{"formula": "SnCu₂Tl₂Se₄ (110)", "sg": "Fmm2, No. 42", "case": "12.0 Å film", "xc": "SevenNet-0 (machine-learned potential)", "E_surf [J/m^2]": 0.08}
{"formula": "Pd₅Sr₂P₂", "sg": "P4/mmm, No. 123", "case": "Ca dopant on a Sr site (Ca_{Sr}) (16-fold site), 1 in 8", "xc": "HSE06", "electronic density of states near the Fermi level (within about 0.4 eV) [states/eV per atom]": 0.275}
{"formula": "MgYZn4", "sg": "P6/mmm", "case": "Sn substituting for Mg, 1 in 6", "xc": "r²SCAN", "unit-cell parameter a [Å]": 4.308, "c-axis lattice parameter [Å]": 6.832, "mean dopant–neighbour distance over the 14 closest atoms [Å]": 3.012, "change in cell volume per atom [%]": 0.523}
{"formula": "Ba2ZnBi2", "sg": "Cmc21", "xc": "HSE06", "formation energy from the elements [eV per atom]": -0.87}